First-principles data

We ran r2SCAN+D4, at 0 K, by one route on TiO(OH)2 (Amm2) and found that its P_s is 82.3 μC cm⁻².
We ran the Bethe-Salpeter equation (on r2SCAN's bands) on BNH2 (Amm2) and found that its BSE binding energy of the lowest singlet exciton is 1.637 eV, its splitting between the lowest singlet and the lowest bright exciton is 0.000 meV, its total oscillator strength of the lowest bright exciton is 9.53 per nm³, its oscillator strength of the first bright exciton along its strongest polarization direction is 28.6 per nm³ and its exciton singlet–triplet splitting is 214.3 meV.
We ran r2SCAN+rVV10 on tetragonal SrZn2Al2 (I4/mmm) and found that its E_f is -0.33 eV per atom.
We ran r2SCAN+rVV10 on cubic NaCaSb (F-43m) and found that its ρ_calc is 3.12 g cm⁻³ and its energy of cohesion is 2.99 eV per atom.